Calculated properties

r2SCAN+U+rVV10 gives CdCl2-type NiO₂(0001) surface (top layer O, then Ni) a vertical relaxation of surface oxygen (negative towards the centre of the slab) of 0.00 Å.
r2SCAN meta-GGA predicts that the (001) surface of CaY2O4 in Pnma (ending in O over O and Ca) has a vertical relaxation of surface oxygen (negative towards the centre of the slab) of -0.15 Å.
r2SCAN meta-GGA predicts that the (110) surface of MgZnO2 in I-42d (ending in MgZnO2 over MgZnO2) has a vertical relaxation of surface oxygen (negative towards the centre of the slab) of -0.03 Å, a vertical relaxation of surface magnesium (negative towards the centre of the slab) of -0.12 Å and a vertical relaxation of surface zinc (negative towards the centre of the slab) of -0.25 Å.
r2SCAN+rVV10 predicts that HgNO₃I(013) surface in Pnma (top layer a half-occupied layer of I, then a half-occupied layer of O, a half-occupied layer of O, a half-occupied layer of N, a half-occupied layer of O, a half-occupied layer of Hg, a half-occupied layer of Hg, a half-occupied layer of O, a half-occupied layer of N, a half-occupied layer of O, a half-occupied layer of O, a half-occupied layer of I and I) has a vertical relaxation of surface iodine (negative towards the centre of the slab) of -0.23 Å.
r2SCAN meta-GGA gives Cu₂SrO₃(101) surface in Cmmm (top layer Cu2SrO3, then Cu2SrO3) a vertical relaxation of surface strontium (negative towards the centre of the slab) of -0.07 Å and a vertical relaxation of surface copper (negative towards the centre of the slab) of -0.21 Å.
r2SCAN meta-GGA predicts that ScLaSi(101) surface in I4/mmm (top layer a half-occupied layer of Sc, then La) has a vertical relaxation of surface scandium (negative towards the centre of the slab) of -0.13 Å.
r2SCAN meta-GGA gives Re₆Ba₂S₁₁(101̄4) surface in R3̄c (top layer S, then S, Re and S) a vertical relaxation of surface sulfur (negative towards the centre of the slab) of -0.02 Å.
r2SCAN meta-GGA gives PdBi₂Li₈O₁₀(010) surface in C2/m (top layer PdBi2Li8O10, then PdBi2Li8O10) a vertical relaxation of surface lithium (negative towards the centre of the slab) of -0.07 Å, a vertical relaxation of surface bismuth (negative towards the centre of the slab) of -0.04 Å and a vertical relaxation of surface palladium (negative towards the centre of the slab) of -0.04 Å.